In-doped SiGe (F-43m, 7.3×10²⁰ cm⁻³, 3.12% of Si sites substituted) (neutral dopants arranged periodically in an ordered alloy, fixed undoped r2SCAN cell, without spin-orbit interaction) was studied in TASK on r2SCAN geometries (remark: the same calculation in HSE06 missed its lab check), where its calculated band gap change of the undoped host at the same hole concentration in a jellium background equals 0.018 eV, its conductivity effective mass of the undoped host with an equal hole concentration in jellium equals 0.294 m₀ and its unscreened Drude plasma frequency of the pure host with equivalent jellium-compensated hole doping equals 1.85 eV. The reaction HfCp(OMe)3 → Hf(C5H5)(OMe)2* + OMe* (HfCp(OMe)3 = (cyclopentadienyl)trimethoxohafnium) at a full inhibitor layer of acetic acid (bound by AcOH → C2H3O2* + ½ H2; 7.4 per nm²) on bare W(110) (1.48 nm² cell, gas at 10 Pa) was studied in transition-state theory on optB88-vdW//r2SCAN+rVV10 (remark: not checked against measurements; from a constrained structure, not a true saddle; the final products' energy is unknown; with estimated vibrations), where its log10 of the net rate per site in s⁻¹ at 150 °C, ignoring competing reactions equals -82.6, its log10 of the net rate per site in s⁻¹ at 250 °C, ignoring competing reactions equals -68.0 and its log10 of the net rate per site in s⁻¹ at 350 °C, ignoring competing reactions equals -58.1. Cl at a Si site of the [001] Σ5 (310) symmetric tilt grain boundary in C1 (CaF2-type) CoSi₂ (one segregated atom for every 0.89 nm² of boundary) was studied in r2SCAN meta-GGA (remark: not checked against measurements; a lower, rearranged form isn't counted; the host has moments that may be an artifact; the fracture surfaces are metastable), where its Rice-Wang embrittlement energy per solute atom, signed negative for embrittlers and positive for cohesion enhancers, solute at its lowest-energy site on either fracture surface equals -2.59 eV, its change in ideal work of separation per area, solute in its most stable free-surface site on either side equals -0.46 J m⁻² and its E_seg^FS (substitutional in bulk CoSi₂ → lowest-energy site on either fracture surface, negative = bound) equals -4.86 eV. Within a mean-field microkinetic model on optB88-vdW//rev-vdW-DF2 (worse than guessing on published processes), thermal ALD of Mo3Si on Si-terminated Mo3Si(110) from MoCl5, then Si2Cl6, then H2 (doses: 10 Pa for 2 s then 100 Pa for 10 s then 100 Pa for 10 s, with 5 s purges) (remark: this model missed its lab check; some by-products' volatility is assumed; etching; that may be false, as this functional puts deposition too far uphill; the amount may depend on the film's assumed reach) is found to have a net per-cycle Mo growth at 400 °C of -10 atoms/nm² and a net per-cycle Si growth at 400 °C of -3.5 atoms/nm². Within rev-vdW-DF2//r2SCAN+rVV10, SiH4 adsorbed on Si(111), with one OH on each top Si atom (coverage 0.87 per nm², intact) (remark: not checked against measurements; an idealized termination) is found to have an energy of adsorption, negative when adsorption is favorable of -0.19 eV. The reaction [C4H9S]* + Ru(dmpd)2 → dmpd* + [C4H9S]Ru(dmpd) (Ru(dmpd)2 = bis(2,4-dimethylpentadienyl)ruthenium) at a full inhibitor layer of butanethiol (bound by BuSH → C4H9S* + ½ H2; 5.7 per nm²), less one molecule per cell, on bare Ru(0001) (1.57 nm² cell) was studied in rev-vdW-DF2//r2SCAN+rVV10 (remark: not checked against measurements; from a constrained structure, not a true saddle), where its TS energy relative to separated reactants equals 6.07 eV and its activation energy from the adsorbed state equals 6.65 eV. Zr_Ga at the (111) CTB in GaAs (F4̄3m) (rotation-type twin, net charge +1, vs. the equivalent bulk site on whichever side of the polar fault is lower in energy) was studied in HSE06 on r2SCAN geometries (VASP) (remark: not checked against measurements; uncertain by about 0.005 eV from the potential step across the fault), where its relative energy of the site in a hexagonally stacked layer 1.2 Å from the fault centre towards the anion-terminated face equals -0.083 eV and its site energy ΔE in a cubic stacking environment, 2.0 Å from the centre of the planar defect towards the cation-terminated face equals -0.079 eV. The reaction Si-C + HF → Si-F + H-C of one molecule with one Si-C bond in organosilicate glass (SiCOH) with 25% of its bridges as Si-CH₂-Si (Si₃₂C₁₆O₄₈H₃₂ model) (attack at the Si of one SiO2C2 unit, 1.87 Å bond picked for low final-state energy, leaving C attached to 2 H and 2 Si at 107°, 111° and 116° to this bond) was studied in transition-state theory on r2SCAN+rVV10 (remark: not checked against measurements; the glass is a bond-switching model; may be several orders of magnitude too high; no tunnelling or back reaction), where its log10 rate coefficient (s⁻¹, molecule already at the bond, 25 °C) equals -15.8 and its log10(r/s⁻¹) for the per-bond rate r at 25 °C and an equilibrium gas pressure of 1 bar equals -15.8. A Mo atom (in Cl4Mo; bonded to 4 Cl, and to 2 O of the surface) of reacted MoCl5 (split into Cl4Mo (on Mo and O) and Cl (on Mo)) on (110) surface of molybdenum with a 2×1 superstructure of oxygen in threefold hollows at half-monolayer coverage (0.89 nm⁻² coverage) was studied in r2SCAN ΔSCF on r2SCAN+rVV10 geometries (remark: not checked against measurements; other products may be lower; about the mean of a spin-split line; less sure for a transition metal in a compound), where its Mo 3d5/2 core-level shift vs. Mo bonded to 6 C in gaseous molybdenum hexacarbonyl (adsorbate-free surface work function added) equals -1.02 eV, its initial-state part of the Mo 3d5/2 shift (relative to Mo bonded to 6 C in gaseous hexacarbonylmolybdenum, after adding the adsorbate-free surface's work function) equals 1.88 eV and its final-state (screening) part of the Mo 3d5/2 shift (relative to Mo bonded to 6 C in gaseous hexacarbonylmolybdenum, after adding the adsorbate-free surface's work function) equals -2.90 eV. Within rev-vdW-DF2, Al(Me-amd)(CH3)2 adsorbed on Al/Ir-terminated IrAl(110) (Me-amd: N,N'-dimethylacetamidinate) (remark: this method missed its lab check) is found to have an E_ad (negative = bound) of -1.98 eV and a formation energy w.r.t. Al(s) + CH₄(g) + NH₃(g) + H₂(g) of 2.61 eV. the surface reaction CH₃Cl_ads → CH₃_ads + Cl_ads on single-crystal Ni(111) was studied in RPBE//rev-vdW-DF2 (remark: the reactant is unbound in this method, so this means little), where its reaction barrier measured from the adsorbed reactant equals 0.63 eV. Within PBE0-D3(BJ)/SMD//B3LYP-D4, the aqueous oxidation of the Si-Si bond of SiH2-Si on an edge of a ten-atom cage cut from silicon and capped with H, as on a (100) face (a cluster model of silicon) by peracetic acid (concerted oxidation with 3 additional explicit waters, etchant concentration 1 mol L⁻¹) (remark: this method missed its lab check) is found to have a ΔG_RC relative to isolated reactants (T = 25 °C) of 22.2 kJ mol⁻¹, a Gibbs energy of the transition state relative to the separated reactants (2 Si-O bonds form, Si-Si breaks, O-O breaks and H transfer, 25 °C) of 105.6 kJ/mol and a Gibbs free energy change from the separated reactants to the product complex at 25 °C of -420.4 kJ mol⁻¹. Within r2SCAN meta-GGA, LaPdHg (P-62m) is found to have an a-axis lattice constant of 7.828 Å and a cell parameter along the c axis of 4.035 Å. Ti-site-substituted SrTiO₃ in the perovskite structure (1 Sn per 8 f.u.) (stress-free, space group R3) was studied in DFT-LDA (remark: not checked against measurements), where its calculated band gap E_g equals 2.08 eV. Within HSE06 on r2SCAN geometries, the basal 90° Shockley partial in ZnO (P63mc) (Burgers vector 1/3⟨1-100⟩, line along ⟨11-20⟩, glide plane (0001), core structure: glide set, unreconstructed, dipole array with cores 15 Å apart) (remark: the same calculation in r2SCAN missed its lab check; the cell has little or no gap, so it may not be converged; an electronic state is unsure) is found to have a core energy relative to the lowest-energy core structure in r2SCAN, average of the O and Zn cores of 0.024 eV/Å. Within DFT-LDA, Hf₀.₅Zr₀.₅O₂ (polar orthorhombic, No. 29) doped with In and Ta on 3.12% and 3.12% of the cation sites respectively (unstressed, one Hf₁₅Zr₁₅InTaO₆₄ SQS, +P to −P along the lowest unconstrained path located, 32 f.u. switched) (remark: not checked against measurements) is found to have a barrier height for polarization switching of 49.2 meV per formula unit. CF₂ on α-quartz SiO₂(0001) with 9.7 geminal silanols per nm² (coverage 0.70 per nm², reacted: CHOF2 (with OH from the surface, on Si)) was studied in rev-vdW-DF2//r2SCAN+rVV10 (remark: the same calculation in r2SCAN+rVV10 missed its lab check; other products may be lower), where its adsorption energy of the reacted state relative to the gas-phase molecule (negative if exothermic) equals -1.23 eV. Within HSE06 on r2SCAN geometries, an O atom (bonded to 1 In and 2 Ga; 2.83 Å from the defect) at an O vacancy (charge 0; the missing O was bonded to 2 Ga and 1 Zn; nearest metals Zn at 1.6 Å, Ga at 1.6 Å, Ga at 1.6 Å, Ga at 3.1 Å and Ga at 3.3 Å) in amorphous In-Ga-Zn oxide (In:Ga:Zn = 1:2:1) (remark: such values missed their lab check; a learned potential made the glass) is found to have a C_Q (e²qQ/h) of ¹⁷O of 5.57 MHz. Within rev-vdW-DF2, CHCHCHO on Cu(111) is found to have a shortest C–Cu bond length between adsorbate and surface of 2.05 Å, a shortest O–Cu bond length between adsorbate and surface of 1.98 Å, a longest C–H bond in the adsorbed species of 1.12 Å, a max. C-C bond length (adsorbate) of 1.42 Å and a d_C–O of the adsorbed species of 1.26 Å. A Nb dopant on a Si site in 4H-SiC (lattice site of multiplicity 2 and Wyckoff letter a, bonded to 4 C, bond lengths averaging 1.88 Å) was studied in HSE06 hybrid DFT (remark: less sure for a partly filled d or f shell; the host's gap may be too narrow), where its (1+/0) charge transition level above the VBM equals 2.09 eV, its (1+/0) charge transition level below the CBM equals 1.04 eV, its (0/1−) charge transition level above the VBM equals 2.78 eV and its (0/1−) charge transition level below the CBM equals 0.36 eV. An O monovacancy in hexagonal La₂O₃ (6-fold La-coordinated O site, mean distance 2.73 Å, total magnetic moment 0 μB for q = +2 and 1 μB for q = +1, metastable configuration for q = +2) was studied in DD-r2SCAN (remark: such barriers missed their lab check, and real ones can be far lower), where its Marcus barrier for conduction-band electron capture by the +2 charge state equals 0.65 eV. Within transition-state theory on ωB97M-V//r2SCAN+rVV10, the reaction O-H* + HfCp2Cl2 → O-Hf(C5H5)Cl2* + CpH (HfCp2Cl2 = dichlorobis(cyclopentadienyl)hafnium) at a full inhibitor layer of acetylacetone (enol) (bound by Hacac + OH* → C5H7O2* + H2O; 3.3 per nm²) on amorphous HfO2 with 6.7 OH per nm² (1.19 nm² cell, gas at 10 Pa) (remark: not checked against measurements; from a constrained structure, not a true saddle; one patch of a glass that a learned potential made; the final products' energy is unknown; with estimated vibrations) is found to have a log10 of the net rate per site in s⁻¹ at 150 °C, ignoring competing reactions of -41.8, a log10 of the net rate per site in s⁻¹ at 250 °C, ignoring competing reactions of -34.2 and a log10 of the net rate per site in s⁻¹ at 350 °C, ignoring competing reactions of -29.1. an isolated Cu adatom at the A-type step (square microfacet) of Pt(111) was studied in transition-state theory on PBEsol (remark: the same calculation in r2SCAN+rVV10 missed its lab check on barriers), where its hopping rate per path along the step edge, at its foot, at 25 °C equals 66 s⁻¹, its hopping rate per path along the step edge, at its foot, at 100 °C equals 11000 s⁻¹, its hopping rate per path along the step edge, at its foot, at 250 °C equals 3.5e+06 s⁻¹ and its hopping rate per path along the step edge, at its foot, at 400 °C equals 8.6e+07 s⁻¹. Within HSE06 on r2SCAN geometries, an O atom (bonded to 1 In, 1 Ga and 1 Zn; 3.94 Å from the defect) at an O vacancy holding one H (charge +1; as H on metal; the missing O was bonded to 1 In, 2 Ga and 1 Zn; nearest metals Ga at 1.9 Å, Ga at 2.2 Å, In at 2.3 Å, Zn at 2.5 Å and Ga at 3.0 Å) in amorphous InGaZnO₄ with a low mass density of 4.75 g cm⁻³ (remark: such values missed their lab check; a learned potential made the glass) is found to have a C_Q (e²qQ/h) of ¹⁷O of 6.52 MHz.